{"formula": "AlN(0001), with NH2 on three in four of the top Al atoms and NH3 on the rest", "case": "reaction Mo(C6H6)2 → Mo(C6H6)* + C6H6, 1.00 nm² cell", "xc": "HSE06-D3(BJ)//r2SCAN+rVV10", "remark": "not checked against measurements; a structure isn't fully relaxed; its electronic state is in doubt; the polar slab has an unscreened field", "reaction energy from the separated reactants to the separated products [eV]": 0.94}
{"formula": "Ge(100)-(2×1), with one H on each dimer atom", "case": "reaction Ge-H* + SiH2Cl2 → Ge-SiH2Cl* + HCl, 1.28 nm² cell, gas at 10 Pa", "xc": "transition-state theory on optB88-vdW//r2SCAN+rVV10", "remark": "r2SCAN+rVV10 missed its lab check on sticking probabilities; with estimated vibrations", "log10 k_fwd (k_fwd in s⁻¹, adsorbed reactant) at 250 °C": -2.2}
{"formula": "the reaction SiBr3N(CH3)2* → N(CH3)2* + SiBr3* on Si-terminated NbSi2(10-12)", "xc": "harmonic transition-state theory on r2SCAN+rVV10//rev-vdW-DF2", "remark": "the same calculation in rev-vdW-DF2 missed its lab check on barriers", "decadic logarithm of the forward rate coefficient in s⁻¹ at 200 °C": -0.4, "decadic logarithm of the forward rate coefficient in s⁻¹ at 300 °C": 1.9, "decadic logarithm of the forward rate coefficient in s⁻¹ at 400 °C": 3.6, "log10 of the reverse rate constant in s⁻¹ at 300 °C, per site at unit coverages": -7.5, "log10 of the reaction probability per gas-surface collision at 300 °C": -9.9}
{"formula": "F-43m SiGe containing 2.2×10²⁰ cm⁻³ of N_Si defects (0.926% of Si sites)", "case": "ordered alloy, neutral dopants in a periodic supercell, undoped r2SCAN lattice parameters, without SOC", "xc": "DFT-r2SCAN", "remark": "not checked against measurements", "calculated shift in bandgap energy from the undoped to the doped crystal (host-like band edges) [eV]": 0.034}
{"formula": "gaseous Al(N(CH3)2)2Cp", "xc": "PBE0-D3(BJ)", "Al-N bond length (central atom to ligand) [Å]": 1.798, "minimum Al–C distance between the central atom and the ligands [Å]": 2.183, "longest Al–C distance, centre to ligand [Å]": 2.40, "IAO charge on the central Al [e]": 1.22, "Bader partial charge on the central aluminum atom [e]": 2.44}
{"formula": "single indium atom substituted into the iridium lattice 4.4 Å beneath the (111) face", "xc": "RPBE on rescaled rev-vdW-DF2 geometries", "remark": "the same calculation in rev-vdW-DF2 missed its lab check on pure metals", "E_form(In_Ir) with respect to InH3(g) − 3/2 H2(g) and solid Ir [eV]": -0.82}
{"formula": "β-Si3N4(0001) with 6.0 OH and 6.0 NH per nm², carrying the product of O-H* + Ru(tmm)(CO)3 → O-Ru(CO)3(tmm·H)*", "case": "H2 adsorbed, A = 1.50 nm², P = 10 Pa", "xc": "transition-state theory on ωB97M-V//r2SCAN+rVV10", "remark": "not checked against measurements; the slab has a lower form", "log10 of the fractional coverage of physisorbed or chemisorbed intact molecules in equilibrium with the gas at 250 °C, not counting reactions": -7.5}
{"formula": "free-standing (111) slab of polar orthorhombic (Pca21) ZrO2 with 5 cation layers", "case": "polar along c, each face carrying 3 NH3 per 46 Å² surface cell", "xc": "one-shot HSE06 on r2SCAN+rVV10 orbitals and geometries", "remark": "this method missed its lab check; sensitive to the arrangement of H; the k-mesh can miss a band edge", "depth of the bulk valence band maximum below the vacuum level of the positive polar face [eV]": 4.72, "ionisation energy I from bulk Ev at the surface with negative bound charge [eV]": 6.03}